* trigonal CHfNNb (space group P3m1), neutral Hf vacancy defect (next to 6 N), 32-atom simulation cell: DFT-HSE06 electronic density of states near the Fermi level (within about 0.4 eV) 0.271 states/eV per atom
* tetragonal FeMnNi12Pt2 (space group P4/mmm): DFT-PBEsol electronic density of states near the Fermi level (within about 0.4 eV) 1.318 states/eV per atom, largest local magnetic moment (spin contribution) 3.224 μB
* BiSb2GaTe6 (space group Cm), neutral Te vacancy (site 5 of 6), 30-atom cell: HISS (remark: doubtful: the average over energy may be far from the value at the Fermi level itself, and can even change the other way) electronic density of states near the Fermi level (within about 0.4 eV) 0.120 states/eV per atom
* Fe2Co2Pt (space group R3m), neutral Fe vacancy (next to 6 Co and 6 Fe), 35-atom cell: DFT-PBEsol electronic density of states near the Fermi level (within about 0.4 eV) 1.085 states/eV per atom, spin polarization near the Fermi level -51.11 %, total spin moment per cell 60 μB, largest local magnetic moment (spin contribution) 2.736 μB
* orthorhombic Ir3PtSi4Zr2 (space group C222), Ti on the Zr site, 1 out of 6: r²SCAN-L electronic density of states near the Fermi level (within about 0.4 eV) 0.426 states/eV per atom
* HfTaB4 (space group P6/mmm), Sc substituting for Hf, 1 in 4: r²SCAN+rVV10 electronic density of states near the Fermi level (within about 0.4 eV) 0.196 states/eV per atom
* tetragonal NbSnY (space group P4/nmm), neutral Nb on the Y site, 24-atom simulation cell: optB88-vdW electronic density of states near the Fermi level (within about 0.4 eV) 0.806 states/eV per atom
* Hf3AlN (space group Cmcm), Ca substituting for Hf (14-fold site), 8.33% Ca: HSE12s electronic density of states near the Fermi level (within about 0.4 eV) 0.396 states/eV per atom
* tetragonal Ba2Ga3Pt4Sn (space group P-4m2): r²SCAN+SOC electronic density of states near the Fermi level (within about 0.4 eV) 0.469 states/eV per atom
* orthorhombic ordered Mo1.5W1.5Al4 (space group Amm2): DFT-r2SCAN electronic density of states near the Fermi level (within about 0.4 eV) 0.611 states/eV per atom
* hexagonal Hf3Mg3Zr (space group P63/m): DFT-r2SCAN electronic density of states near the Fermi level (within about 0.4 eV) 0.807 states/eV per atom
* W2MoAl3N6 (space group P3m1), neutral Al vacancy (site 2 of 3), 48-atom cell: DFT-PBEsol electronic density of states near the Fermi level (within about 0.4 eV) 0.404 states/eV per atom, spin polarization near the Fermi level -0.76 %
* triclinic BaGa2Ni3 (space group P-1), Rb on the Ba site, 1 out of 4: DFT-r2SCAN electronic density of states near the Fermi level (within about 0.4 eV) 0.663 states/eV per atom
* tetragonal Ga2ScY2 (space group P4/mbm), neutral Sc vacancy defect, 30-atom simulation cell: DFT-PBEsol electronic density of states near the Fermi level (within about 0.4 eV) 1.014 states/eV per atom
* tetragonal CoCu4Ni3 (space group P4mm): DFT-PBEsol electronic density of states near the Fermi level (within about 0.4 eV) 0.880 states/eV per atom, spin polarization near the Fermi level -54.62 %, largest local magnetic moment (spin contribution) 1.657 μB
* rhombohedral Au4PdY (space group R3m), Zn on the Au site (6-fold site), 1 out of 16: r²SCAN+SOC electronic density of states near the Fermi level (within about 0.4 eV) 0.409 states/eV per atom